Simulation summary

A substitutional antimony impurity at the zinc site (Sb_Zn) in cubic ZnTe (spin magnetic moments of 0 and 1 μB in charge states +1 and 0, respectively) was studied in HSE (remark: other motions may carry the capture; one vibration describes it poorly; such barriers missed their lab check, and real ones can be far lower), where its Marcus hole-capture barrier, q = 0 equals 0.15 eV. A hydrogen–tungsten defect pair (H_i–W_Hf) in ordered Hf0.5Zr0.5O2 (Pc) (net magnetization 1 μB (q = +2), 2 μB (q = +1), metastable geometry for q = +1) was studied in HSE (remark: the pair isn't bound at some charges; the host also self-traps holes; such barriers missed their lab check, and real ones can be far lower), where its Marcus hole-capture barrier, q = +1 equals 1.50 eV. A vacancy–magnesium defect pair (v_O–Mg_Si) in alpha-quartz SiO2 (spin magnetic moments of 1 and 0 μB in charge states +1 and 0, respectively) was studied in DD-r2SCAN (remark: such barriers missed their lab check, and real ones can be far lower), where its Marcus hole-capture barrier, q = 0 equals 0.36 eV. Within HSE, a vacancy–carbon defect pair (v_N–C_N) in β-Si3N4 (at N sites with 3 Si neighbors (average 1.73 Å) and 3 Si neighbors (average 1.74 Å), spin moment 0 μB in the 0 charge state and 1 μB in the -1 charge state) (remark: one vibration describes it poorly; such barriers missed their lab check, and real ones can be far lower) is found to have a non-radiative electron-capture barrier by Marcus theory, starting from charge state 0 of 0.14 eV and a Marcus hole-capture barrier, q = -1 of 0.85 eV. A substitutional cadmium impurity at the indium site (Cd_In) in c-In2O3 (indium site having 6 oxygen neighbours, mean distance 2.19 Å, excess of spin-up over spin-down worth 1 μB at charge 0 and 0 μB at charge -1) was studied in HSE (remark: the host also self-traps holes; such barriers missed their lab check, and real ones can be far lower), where its Marcus hole-capture barrier, q = -1 equals 0.04 eV. A substitutional selenium impurity at the oxygen site (Se_O) in monoclinic ZrO2 (O site with 4 Zr ligands, mean bond length 2.21 Å, net spin moment 0 μB when the charge is +6 and 1 μB when it is +5, metastable geometry at charge +6) was studied in DD-r2SCAN (remark: it has rearranged away from the named sites; one charge is never the lowest (negative U); an unsure charge correction; other motions may carry the capture; the carrier changes its orbital on the way; one vibration describes it poorly; such barriers missed their lab check, and real ones can be far lower), where its non-radiative electron-capture barrier by Marcus theory, starting from charge state +6 equals 0.48 eV. Within DD-r2SCAN, interstitial tungsten (W_i) in zinc blende GaAs (spin magnetic moments of 3 and 2 μB in charge states +3 and +2, respectively) (remark: such barriers missed their lab check, and real ones can be far lower) is found to have a non-radiative electron-capture barrier by Marcus theory, starting from charge state +3 of 2.15 eV, a hole capture barrier Eb (classical, CCD, initial charge state q = +2) of 0.03 eV and a Marcus hole-capture barrier, q = +2 of 0.03 eV. B on N's site in h-BN (P63/mmc) (net spin 0 μB at charge 0 and 1 μB at charge -1) was studied in HISS (remark: such barriers missed their lab check, and real ones can be far lower), where its non-radiative electron-capture barrier by Marcus theory, starting from charge state 0 equals 2.38 eV.